{"formula": "FeAl6", "sg": "Cmcm, #63", "xc": "r2SCAN", "density of states at the Fermi energy [per eV per atom]": 0.33}
{"formula": "MgFeTi(PO4)3", "sg": "R3c", "xc": "r2SCAN+U", "2p-projected electron count per O site in the occupied bands": 5.1, "barycentre of the filled part of the O 2p band referenced to the valence band edge Ev [eV]": -3.03}
{"formula": "CoRh2GeO6", "sg": "R3, #146", "xc": "r2SCAN+U", "calculated minimum direct energy gap [eV]": 1.67}
{"formula": "PaZrCo2", "sg": "Amm2, #38", "xc": "r2SCAN", "density of states at the Fermi energy including spin-orbit interaction [per eV per atom]": 0.73}
{"formula": "Tl3HgZn2F9", "sg": "P-3m1, #164", "xc": "r2SCAN", "convex hull distance ΔE_hull [meV per atom]": 5, "atomisation energy per atom [eV/atom]": 3.32, "mass density [g cm⁻³]": 8.08, "heat of formation with spin-orbit effects included [eV/atom]": -2.101}
{"formula": "AcPd2F8", "sg": "Immm, #71", "xc": "r2SCAN", "main component Vzz of the EFG tensor at Ac [×10²¹ V/m²]": 12.6, "Ac-site field-gradient asymmetry parameter": 0.23}
{"formula": "CeNdS3", "sg": "Pnma, #62", "xc": "r2SCAN", "mean atomic volume [Å³/atom]": 24}
{"formula": "Zr2GeN", "sg": "P6_3/mmc, #194", "xc": "r2SCAN", "ε1 at 633 nm": 0.36, "imaginary permittivity ε″ at 633 nm": 17}
{"formula": "Pb4AtBr7", "sg": "P3m1, #156", "xc": "r2SCAN shifted to the HSE06 gap + SOC", "n∞": 2.38, "ε∞": 5.65, "589 nm refractive index": 2.66, "Δn (long-wavelength limit)": 0.131, "double refraction for 589 nm light": 0.257, "photon energy at which the direct absorption coefficient reaches 1 μm⁻¹ [eV]": 1.90}
{"formula": "Sr2VMoO6", "sg": "I4/mmm, #139", "xc": "r2SCAN+U", "band-gap shift per unit pressure [meV/GPa]": -32.4, "calculated dE_g/d ln V [eV]": 5.38, "d ln μ/d ln V of the magnetic moment μ": 0.23, "B [GPa]": 166}
{"formula": "Ba7H12Br2", "sg": "P-6, #174", "xc": "r2SCAN", "elastic constant C11 [GPa]": 53.4, "elastic constant C12 [GPa]": 17.8, "elastic constant C13 [GPa]": 20.0, "elastic constant C33 [GPa]": 64.1, "elastic constant C44 [GPa]": 22.8}
{"formula": "NaCuHfTeSe2", "sg": "Cmcm, #63", "xc": "r2SCAN", "convex hull distance ΔE_hull [meV per atom]": 30, "atomisation energy per atom [eV/atom]": 4.19, "mass density [g cm⁻³]": 6.36, "heat of formation with spin-orbit effects included [eV/atom]": -1.076}